| compound | space group | method | remark | result |
|---|---|---|---|---|
| orthorhombic HfTa2C2 | Immm, #71 | r²SCAN | metallic, and in good metals electrons carry most of the heat | bulk/shear modulus ratio 1.58; vl 5.55 km/s; shear wave velocity 3.25 km/s; mean sound velocity vm 3.61 km/s; ΘD 449 K; κph,min 1.2 W/mK |
| orthorhombic CdInCrO4 | Imma, #74 | r2SCAN+U shifted to the HSE06 gap | - | real part of the refractive index for E ∥ a at 589 nm 2.09; refractive index along the b axis at 589 nm 2.11; index of refraction along c at a wavelength of 589 nm 2.09 |
| tetragonal Cs2PtO2 | I4/mmm, #139 | r2SCAN+rVV10 | - | average platinum spin moment with its induced spin polarisation included 2 Bohr magnetons |
| monoclinic Ni3Ge4 | C2/m, #12 | r²SCAN | - | average partial charge on nickel by Bader partitioning -0.22 e; average partial charge on germanium by Bader partitioning 0.17 e |
| rhombohedral Cs6CaCl8 | R-3, #148 | r2SCAN+rVV10 shifted to the HSE06 gap | - | absorption threshold for vertical transitions at α = 1 μm⁻¹ 6.23 eV; calculated E_onset − Eg 0.08 eV; absorption threshold for vertical transitions at α = 10 μm⁻¹ 6.79 eV; α_direct at λ = 589 nm 0.00 per μm; ideal PCE at 0.5 μm absorber thickness (direct transitions only) 0.0 % |
| monoclinic Sr2Fe2Si2C | C2/m, #12 | r²SCAN | - | elastic stiffness C11 142 GPa; elastic stiffness C12 4.4 GPa; elastic stiffness C13 20.3 GPa; elastic stiffness C22 136 GPa; elastic stiffness C23 35.6 GPa; elastic stiffness C33 92.6 GPa |
| rhombohedral Ni(ClO4)2 (nickel perchlorate) | R-3, #148 | r2SCAN+rVV10 | - | Js 0.17 T |
| SrCuPu2N4 | Cmcm | r²SCAN | - | Sr 4d projected DOS at the Fermi level (states/eV per Sr atom) 0.064; Cu 3d projected DOS at the Fermi level (states/eV per Cu atom) 0.18; Pu 6d projected DOS at the Fermi level (states/eV per Pu atom) 0.059; Pu 5f projected DOS at the Fermi level (states/eV per Pu atom) 1.35; N 2p projected DOS at the Fermi level (states/eV per N atom) 0.15 |